r2SCAN-D4//PBE0-D3(BJ) predicts that the gas-phase reaction InBr3(OH2) → InBr3 + H2O (remark: this method missed its lab check) has a bond dissociation enthalpy at 298 K of 73.5 kJ/mol.

PBE0-D3(BJ) gives the gas-phase reaction TaCl4(NMe2) → TaCl3(NMe2) + Cl a bond dissociation enthalpy at 298 K of 364.1 kJ/mol and a reaction entropy at 298 K and 1 bar of 139 J/(mol K).

PBE0-D3(BJ) predicts that the gas-phase reaction HfH(OMe)3 → HfH(OMe)2 + OMe (remark: not checked against measurements) has a bond dissociation enthalpy at 298 K of 496.1 kJ/mol and a reaction entropy at 298 K and 1 bar of 175 J/(mol K).

ωB97M-V//PBE0-D3(BJ) predicts that the gas-phase reaction Y(nacnac)3 → Y(nacnac)2 + nacnac (nacnac: N,N'-dimethyl-2,4-pentanediiminato) (remark: not checked against measurements; the functionals disagree widely) has a bond dissociation enthalpy at 298 K of 490.7 kJ/mol, a Gibbs energy of reaction at 298 K and 1 bar of 421 kJ/mol, a Gibbs energy of reaction at 500 K and 1 bar of 373 kJ/mol and a Gibbs energy of reaction at 700 K and 1 bar of 327 kJ/mol.

r2SCAN-D4//PBE0-D3(BJ) predicts that the gas-phase reaction GeH3(hmds) → GeH3 + hmds (hmds: bis(trimethylsilyl)amido) (remark: not checked against measurements) has a bond dissociation enthalpy at 298 K of 339.6 kJ/mol.

ωB97M-V//PBE0-D3(BJ) gives the gas-phase reaction ReCp(CO)2(thf) → ReCp(CO)2 + THF (thf: tetrahydrofuran) (remark: not checked against measurements) a bond dissociation enthalpy at 298 K of 127.8 kJ/mol, a Gibbs energy of reaction at 298 K and 1 bar of 77 kJ/mol, a Gibbs energy of reaction at 500 K and 1 bar of 40 kJ/mol and a Gibbs energy of reaction at 700 K and 1 bar of 3 kJ/mol.

PBE0-D3(BJ) predicts that the gas-phase reaction SeHCl → SeCl + H has a bond dissociation enthalpy at 298 K of 289.3 kJ/mol and a reaction entropy at 298 K and 1 bar of 96 J/(mol K).

CCSD(T)//PBE0-D3(BJ) predicts that the gas-phase reaction WCl4(NH2)2 → WCl3(NH2)2 + Cl has a bond dissociation enthalpy at 298 K of 210.5 kJ/mol.

ωB97M-V//PBE0-D3(BJ) gives the gas-phase reaction SiBr(OMe)3 → Si(OMe)3 + Br a bond dissociation enthalpy at 298 K of 430.8 kJ/mol, a Gibbs energy of reaction at 298 K and 1 bar of 387 kJ/mol, a Gibbs energy of reaction at 500 K and 1 bar of 357 kJ/mol and a Gibbs energy of reaction at 700 K and 1 bar of 328 kJ/mol.

ωB97M-V//PBE0-D3(BJ) gives the gas-phase reaction Cr(CO)5(SMe2) → Cr(CO)4(SMe2) + CO (remark: this method missed its lab check) a bond dissociation enthalpy at 298 K of 144.1 kJ/mol, a Gibbs energy of reaction at 298 K and 1 bar of 96 kJ/mol, a Gibbs energy of reaction at 500 K and 1 bar of 62 kJ/mol and a Gibbs energy of reaction at 700 K and 1 bar of 29 kJ/mol.

ωB97M-V//PBE0-D3(BJ) gives the gas-phase reaction Zr(NH2)3(NMe2) → Zr(NH2)3 + NMe2 (remark: not checked against measurements) a bond dissociation enthalpy at 298 K of 361.7 kJ/mol, a Gibbs energy of reaction at 298 K and 1 bar of 311 kJ/mol, a Gibbs energy of reaction at 500 K and 1 bar of 275 kJ/mol and a Gibbs energy of reaction at 700 K and 1 bar of 240 kJ/mol.

PBE0-D3(BJ) gives the gas-phase reaction Zr(CH2Ph)Cl3 → ZrCl3 + CH2Ph (remark: not checked against measurements) a bond dissociation enthalpy at 298 K of 254.8 kJ/mol and a reaction entropy at 298 K and 1 bar of 176 J/(mol K).

PBE0-D3(BJ) predicts that the gas-phase reaction YCl2(SMe) → YCl2 + SMe (remark: not checked against measurements) has a bond dissociation enthalpy at 298 K of 355.7 kJ/mol and a reaction entropy at 298 K and 1 bar of 151 J/(mol K).

CCSD(T)//PBE0-D3(BJ) gives the gas-phase reaction TaI3 → TaI2 + I (remark: a ground state's spin is unsure) a bond dissociation enthalpy at 298 K of 317.7 kJ/mol.

PBE0-D3(BJ) gives the gas-phase reaction RhCl(CO)2 → RhCl(CO) + CO (remark: not checked against measurements; spin-orbit coupling is treated only roughly) a bond dissociation enthalpy at 298 K of 196.3 kJ/mol and a reaction entropy at 298 K and 1 bar of 142 J/(mol K).

ωB97M-V//PBE0-D3(BJ) gives the gas-phase reaction Ti(MeCp)(NMe2)3 → Ti(MeCp)(NMe2)2 + NMe2 (remark: not checked against measurements; unsure, as CCSD(T) disagrees) a bond dissociation enthalpy at 298 K of 256.3 kJ/mol, a Gibbs energy of reaction at 298 K and 1 bar of 196 kJ/mol, a Gibbs energy of reaction at 500 K and 1 bar of 155 kJ/mol and a Gibbs energy of reaction at 700 K and 1 bar of 115 kJ/mol.

ωB97M-V//PBE0-D3(BJ) gives the gas-phase reaction Co(MeCp)(C2H4)2 → Co(MeCp)(C2H4) + C2H4 (remark: this method missed its lab check; unsure, as CCSD(T) disagrees) a bond dissociation enthalpy at 298 K of 48.4 kJ/mol, a Gibbs energy of reaction at 298 K and 1 bar of -12 kJ/mol, a Gibbs energy of reaction at 500 K and 1 bar of -52 kJ/mol and a Gibbs energy of reaction at 700 K and 1 bar of -91 kJ/mol.

ωB97M(2)//PBE0-D3(BJ) predicts that the gas-phase reaction B(SiMe3)Cl2 → BCl2 + SiMe3 (remark: not checked against measurements) has a bond dissociation enthalpy at 298 K of 376.7 kJ/mol.

ωB97M-V//PBE0-D3(BJ) predicts that the gas-phase reaction ScCp2(NHMe) → ScCp2 + NHMe (remark: not checked against measurements) has a bond dissociation enthalpy at 298 K of 351.6 kJ/mol, a Gibbs energy of reaction at 298 K and 1 bar of 292 kJ/mol, a Gibbs energy of reaction at 500 K and 1 bar of 253 kJ/mol and a Gibbs energy of reaction at 700 K and 1 bar of 214 kJ/mol.

ωB97M(2)//PBE0-D3(BJ) gives the gas-phase reaction FeCp(SiH3)(CO)2 → Fe(SiH3)(CO)2 + Cp (remark: not checked against measurements; far from the other functionals; a ground state's spin is unsure) a bond dissociation enthalpy at 298 K of 562.0 kJ/mol.

PBE0-D3(BJ) gives the gas-phase reaction AlMe(OH)2 → Al(OH)2 + Me (remark: not checked against measurements) a bond dissociation enthalpy at 298 K of 338.6 kJ/mol and a reaction entropy at 298 K and 1 bar of 144 J/(mol K).

CCSD(T)//PBE0-D3(BJ) gives the gas-phase reaction SeMeBr → SeMe + Br a bond dissociation enthalpy at 298 K of 209.9 kJ/mol.

ωB97M-V//PBE0-D3(BJ) predicts that the gas-phase reaction GaH3(py) → GaH3 + pyridine (py: pyridine) (remark: this method missed its lab check) has a bond dissociation enthalpy at 298 K of 91.3 kJ/mol, a Gibbs energy of reaction at 298 K and 1 bar of 52 kJ/mol, a Gibbs energy of reaction at 500 K and 1 bar of 24 kJ/mol and a Gibbs energy of reaction at 700 K and 1 bar of -3 kJ/mol.

r2SCAN-D4//PBE0-D3(BJ) gives the gas-phase reaction SiCl2(NHMe2) → SiCl2 + HNMe2 (remark: not checked against measurements) a bond dissociation enthalpy at 298 K of 120.5 kJ/mol.